Calculated properties

## Zr6NbAu5 intermetallic (Cmmm)
DFT (r2SCAN) results
avg. Bader charge (Zr): 1.44 e
avg. Bader charge (Nb): -0.47 e
avg. Bader charge (Au): -1.64 e

## LaRuGa4 intermetallic (Cmcm)
DFT (r2SCAN) results
avg. Bader charge (La): 1.41 e
avg. Bader charge (Ru): -0.97 e
avg. Bader charge (Ga): -0.11 e

## gold zinc antimonide Au2Zn2Sb (I4/mmm)
DFT (r2SCAN) results
avg. Bader charge (Au): -0.69 e
avg. Bader charge (Zn): 0.50 e
avg. Bader charge (Sb): 0.39 e

## strontium calcium germanide SrCa2Ge (Cmcm)
DFT (r2SCAN) results
avg. Bader charge (Sr): 1.15 e
avg. Bader charge (Ge): -2.69 e

## Ra2CuMn(P2O7)2 (P1)
r²SCAN+U results
avg. Bader charge (Ra): 1.74 e
avg. Bader charge (Cu): 1.30 e
avg. Bader charge (Mn): 1.59 e
avg. Bader charge (P): 3.86 e
avg. Bader charge (O): -1.56 e

## calcium yttrium rhodium oxide CaY2RhO6 (P21/c)
DFT (r2SCAN) results
avg. Bader charge (Ca): 1.53 e
avg. Bader charge (Y): 2.23 e
avg. Bader charge (Rh): 1.62 e
avg. Bader charge (O): -1.27 e

## C30H14CuF8O4 (P-1)
r²SCAN+rVV10 results
avg. Bader charge (Cu): 1.22 e
avg. Bader charge (H): 0.09 e
avg. Bader charge (C): 0.25 e
avg. Bader charge (O): -1.16 e
avg. Bader charge (F): -0.69 e

## lithium barium cerium selenide LiBaCeSe3 (Cmcm)
r²SCAN+rVV10 results
avg. Bader charge (Li): 0.87 e
avg. Bader charge (Ba): 1.48 e
avg. Bader charge (Ce): 1.79 e
avg. Bader charge (Se): -1.38 e